First-principles data

Within r2SCAN meta-GGA, CsLaPbF6 (P321, no. 150) (P3 ordering, 40% unlike pairs) is found to have a relative energy taking the P3 atomic ordering with 60% unlike-species pairs as zero of 7.464 meV per atom.